r2SCAN molecular dynamics run on initially bare Al(111), then modified (added F: 7.3 per nm²), recoil ejection of AlF from the surface, kick along the outward normal to the group AlF as a whole with ligands that it shared with its neighbours, which has 7 Al-Al and 1 F-Al bonds to the surface and whose Al lies 4.69 Å below the highest atom, 0.83 nm² cell at 0 K, one trajectory after a recoil of 5.364 eV finished: maximum retarding force on the recoiling AlF fragment = 2.18 eV/Å, Δz of AlF at F_max = 0.93 Å, polar ejection angle θ of AlF at the moment of escape = 31 °, lateral KE of the ejected AlF as it comes clear = 0.04 eV, rovibrational kinetic energy of AlF as it clears the surface = 0.35 eV, kinetic energy of the substrate when the AlF group clears the surface = 0.53 eV